Calculated properties

TaW3 [Cmmm] / EAM (force field) / lowest zone-centre optic mode frequency (negative when imaginary): 78.12 cm^-1
GeSiW [Cmmm] / DFT-PBEsol / lowest zone-centre optic mode frequency (negative when imaginary): 127.3 cm^-1